First-principles data

1. Ag2 O2 Pd1 [Immm]: an estimate of the branch point (r2SCAN+rVV10) (remark: by a rule for s and p bands) charge neutrality level above the VBM 0.33 eV